Calculated properties

Compound & Symmetry & System & Theory & Remark & Result \\
\hline
4H-carborundum & - & O interstitial adjacent to a Sc-on-Si substitution (Oᵢ–Sc_Si), 4H polytype, charge 0, spin 1/2, on the quasi-cubic site of Si, about Cs symmetry, nucleus: Si with 4 C at 1.83 to 1.88 Å, 1.83 Å from the atom with the most spin, mean of 2 alike & HSE06 hybrid DFT & - & net spin on the atom (in its Voronoi cell) 0.004 electrons; net s spin on the atom (in its PAW sphere) -0.003 electrons; net p spin on the atom (in its PAW sphere) -0.010 electrons; net d spin on the atom (in its PAW sphere) 0.010 electrons \\
m-hafnium(IV) oxide & - & H interstitial adjacent to an In-on-Hf substitution (Hᵢ–In_Hf), charge -1, spin 1/2, about C1 symmetry, nucleus: Hf with 7 O at 2.04 to 2.24 Å, 3.54 Å from the atom with the most spin & HSE06 hybrid DFT & this charge is never the stable one & net spin on the atom (in its Voronoi cell) 0.011 electrons; net d spin on the atom (in its PAW sphere) 0.010 electrons \\
monoclinic zirconium(IV) oxide & P2₁/c, no. 14 & Ni-on-Zr substitution (Ni_Zr), charge -2, spin 1, about C1 symmetry, nucleus: Zr with 7 O at 1.97 to 2.33 Å, 3.8 Å from the atom with the most spin & DD-PBE0 on HSE06 geometries & - & net spin on the atom (in its Voronoi cell) 0.005 electrons \\
HfSiO4 & I41/amd & P on Si's site next to Ti on Hf's site, charge -3, spin 1, about C1 symmetry, nucleus: Si with 4 O at 1.60 to 1.63 Å, 3.49 Å from the atom with the most spin & r²SCAN on HSE06 geometries & - & net spin on the atom (in its Voronoi cell) 0.006 electrons \\
hexagonal lanthanum sesquioxide & - & Fe-on-La substitution (Fe_La), charge 0, spin 5/2, about C3v symmetry, nucleus: Fe with 4 O at 1.90 to 1.93 Å, part of the defect and with the most spin & DD-PBE0 on HSE06 geometries & - & net spin on the atom (in its Voronoi cell) 4.168 electrons \\
HfZrO4 & Pc & Ga on Hf's site next to a vacancy of O, polar orthorhombic phase, Hf and Zr in alternate (001) planes, charge -2, spin 1/2, on the O site with 2 Hf and 1 Zr at a mean 2.11 Å, about C1 symmetry, nucleus: Hf with 6 O at 2.03 to 2.33 Å, 3.3 Å from the atom with the most spin & DD-PBE0 on HSE06 geometries & - & net spin on the atom (in its Voronoi cell) 0.101 electrons \\
gallium monoarsenide & - & Ga antisite on the As site adjacent to a B-on-Ga substitution (Ga_As–B_Ga), charge -1, spin 1/2, about Cs symmetry, nucleus: Ga with 1 B at 2.12 Å and 3 Ga at 2.43 to 2.54 Å, part of the defect and with the most spin & PBEsol on HSE06 geometries & - & net spin on the atom (in its Voronoi cell) 0.177 electrons \\
zinc-blende Si₀.₅Ge₀.₅ & F4̄3m, no. 216 & Mn interstitial (Mnᵢ), an ordered alloy, charge +2, spin 5/2, about Td symmetry, nucleus: Si with 4 Ge at 2.40 Å, 4.63 Å from the atom with the most spin, mean of 12 alike & PBEsol on HSE06 geometries & - & net spin on the atom (in its Voronoi cell) 0.009 electrons \\
indium monophosphide & - & vacant P site adjacent to a C-on-P substitution (Vac_P–C_P), charge +1, spin 1/2, about Cs symmetry, nucleus: P with 4 In at 2.53 to 2.58 Å, 2.53 Å from the atom with the most spin & DD-PBE0 on HSE06 geometries & this charge is never the stable one & net spin on the atom (in its Voronoi cell) 0.041 electrons \\
aluminium nitride & - & vacant N site adjacent to a Sc-on-Al substitution (Vac_N–Sc_Al), charge 0, spin 1/2, about Cs symmetry, nucleus: Al with 4 N at 1.86 to 1.90 Å, 3.26 Å from the atom with the most spin, mean of 2 alike & PBEsol on HSE06 geometries & - & net spin on the atom (in its Voronoi cell) 0.003 electrons \\
diamond-cubic Ge & Fd-3m & interstitial Mn, at the measured lattice, charge +1, spin 2, about C3v symmetry, nucleus: Ge with 4 Ge at 2.43 to 2.44 Å, 5.02 Å from the atom with the most spin, mean of 3 alike & DD-PBE0 on HSE06 geometries & - & net spin on the atom (in its Voronoi cell) 0.015 electrons \\
zirconium(IV) silicate & I4₁/amd, no. 141 & P-on-Si substitution adjacent to an Al-on-Si substitution (P_Si–Al_Si), charge +1, spin 1/2, about Cs symmetry, nucleus: Si with 4 O at 1.63 Å, 3.32 Å from the atom with the most spin & PBEsol on HSE06 geometries & - & net spin on the atom (in its Voronoi cell) -0.001 electrons \\
diamond cubic Si & Fd-3m & Pt on Si's site next to Sn on Si's site, charge -1, spin 1/2, about C1 symmetry, nucleus: Si with 4 Si at 2.35 to 2.37 Å, 3.86 Å from the atom with the most spin & PBEsol on HSE06 geometries & not a gapped ground state in this method; sensitive to the k-mesh & net spin on the atom (in its Voronoi cell) 0.019 electrons \\
wurtzite GaN & P63mc & Mn on Ga's site next to a vacancy of Ga, charge -3, spin 2, about Cs symmetry, nucleus: Mn with 4 N at 1.83 to 2.07 Å, part of the defect and with the most spin & r²SCAN on HSE06 geometries & may be spin-contaminated & net spin on the atom (in its Voronoi cell) 3.833 electrons \\
cubic diamond (carbon) & - & substitutional O atom adjacent to a substitutional Be atom (O_C–Be_C), charge -1, spin 1/2, about Cs symmetry, nucleus: C with 4 C at 1.54 to 1.55 Å, 2.52 Å from the atom with the most spin, mean of 2 alike & r²SCAN on HSE06 geometries & - & net spin on the atom (in its Voronoi cell) 0.011 electrons \\
alpha-aluminum(III) oxide & R3̄c, no. 167 & Y-on-Al substitution adjacent to a Mg-on-Al substitution (Y_Al–Mg_Al), charge 0, spin 1/2, about C1 symmetry, nucleus: Al with 6 O at 1.80 to 1.99 Å, 1.97 Å from the atom with the most spin & DD-PBE0 on HSE06 geometries & - & net spin on the atom (in its Voronoi cell) -0.008 electrons \\
gallium monophosphide & - & Pt-on-Ga substitution (Pt_Ga), charge +1, spin 1, about Cs symmetry, nucleus: P with 4 Ga at 2.35 to 2.36 Å, 5.96 Å from the atom with the most spin, mean of 2 alike & HSE06 hybrid DFT & the ground state is unsure & net spin on the atom (in its Voronoi cell) 0.036 electrons; net s spin on the atom (in its PAW sphere) 0.002 electrons; net p spin on the atom (in its PAW sphere) 0.022 electrons \\
rutile (titanium(IV) oxide) & - & Os-on-Ti substitution (Os_Ti), charge -1, spin 1/2, about C2h symmetry, nucleus: O with 3 Ti at 1.92 to 2.03 Å, 4.09 Å from the atom with the most spin, mean of 4 alike & r²SCAN on HSE06 geometries & - & net spin on the atom (in its Voronoi cell) 0.001 electrons \\